Simulation summary

Within HSE06, a random substitutional alloy of MgGe0.25Si0.75N2 [Pna21] is found to have a calculated band gap of 5.18 eV.
A random alloy of Y0.7Sc1.3Si2O7 [C2/m] was studied in HSE06 (remark: The cell didn't keep the structure that is given, since the atoms of one kind of site moved 0.12 Å together, so its values are those of a distorted form), where its calculated band gap equals 6.41 eV.
Within HSE06, a random alloy of AgCuCdSiS4 [Pmn21] is found to have a calculated band gap of 2.23 eV.
A random substitutional alloy of Zn0.75Cd0.25GeP2 [I-42d] was studied in HSE06, where its calculated band gap equals 1.91 eV.